Simulation summary

a shorted capacitor of polar (Pca21) Hf0.5Zr0.5O2 (001) between Mo(110) electrodes, 8 cation planes thick, ordered alloy, bcc Mo strained to fit the film, abrupt single-domain model, polarization counted from cubic fluorite, with 1/2 O added and 1/2 H added for each outermost cation at its top interface, polarized away from the top interface by RPBE on r²SCAN+rVV10 geometries (remark: the same calculation in HSE06 missed its lab check) -> electron barrier (interface that the polarization points away from) 1.62 eV, electron barrier (interface that the polarization points toward) 1.25 eV, hole barrier (interface that the polarization points away from) 2.52 eV, hole barrier (interface that the polarization points toward) 2.89 eV